At the MACE-MPA-0 (machine-learned potential) level, Zr2NiSi in P21/m shows a formation energy of -0.71 eV per atom.
According to rVV10, tetragonal Al2RhNi in I-4m2, #119 has a formation energy of -0.67 eV per atom.
According to r2SCAN, tetragonal Al2Os2LaB in P4/mmm, #123 has a formation energy of -0.59 eV per atom.
According to r2SCAN, trigonal Ca2BaAs2 in P-3m1, #164 has a formation energy of -1.42 eV per atom.
According to r2SCAN, NbRhCo4 in F-43m (remark: doubtful) has a formation energy of -0.17 eV per atom.
At the PBEsol level, tetragonal Al4ZnIr5 in P4/mmm, #123 shows a formation energy of -0.81 eV per atom.
According to r2SCAN, rhombohedral ordered Sn1.5Si0.5C3 in R3m, #160 has a formation energy of 0.97 eV per atom.
According to PBEsol, rhombohedral LuFrSe2 in R-3m, #166 has a formation energy of -1.63 eV per atom.